WH (tungsten monohydride) (P6_3/mmc) (ε_biax = -4.5% in the (0001) plane, all other strains zero) was studied in PBEsol, where its density of states within about 0.2 eV of the Fermi energy equals 0.328 states/eV per atom, its ⟨vF⟩ equals 5.195 10⁵ m/s, its strain energy equals 92.84 meV/atom and its average in-plane stress (tensile positive) equals -41.99 GPa. Within HSE06, MgYScPt2 (I-4m2) (+1.5% biaxial strain in the (001) plane) is found to have a computed bandgap energy of 0.00 eV. chalcopyrite copper gallium selenide (pressure: 4 GPa) was studied in vdW-DF-cx, where its computed bandgap energy equals 0.57 eV. In experiments on CuGaSe2 (I-42d) at ambient pressure, the band gap is 1.63 eV. Pb2Sn2Se2STe (Pmmm) was studied in LDA, where its atomic volume equals 26.9 Å³ per atom. Within rSCAN, K2Be2PAs (P-6m2) is found to have an atomic volume of 21.7 Å³ per atom. K2I3Cl (P-1) was studied in MS0 (remark: doubtful), where its direction-averaged hole mass mh (harmonic mean) equals 0.693 mₑ. Within SevenNet-l3i5 (machine-learned potential), Fe2Co3Sn (P-3m1) is found to have a formation energy per atom of -0.06 eV per atom. Within PBEsol, TaTi2Al4 (I4/mmm) is found to have a density of states within about 0.2 eV of the Fermi energy of 0.538 states/eV per atom, a G_VRH of 79.15 GPa, a modulus of elasticity (Hill average) of 197.4 GPa, an elastic constant C11 of 218.3 GPa, an elastic constant C12 of 123.8 GPa and an elastic constant C13 of 73.00 GPa. Ag8Al (I4/mmm) ((110) biaxial strain, ε = -1.5%) was studied in PBEsol, where its atomic volume equals 16.3 Å³ per atom. Sc2Cu2C (R-3m) was studied in HSE06, where its density of states within about 0.2 eV of the Fermi energy equals 0.338 states/eV per atom. Within DD-r2SCANH, TlHF2 (R-3m) (uniaxially strained by +1% along [0001], zero transverse strain) is found to have a computed smallest valence-to-conduction band gap at the same k-point of 7.772 eV. Within SevenNet-0 (machine-learned potential), Au4Al3 (I4/mmm) (+1.8% shear deformation between [110] and [001]) (remark: without LO-TO splitting) is found to have a highest Γ-point phonon frequency of 308 cm-1.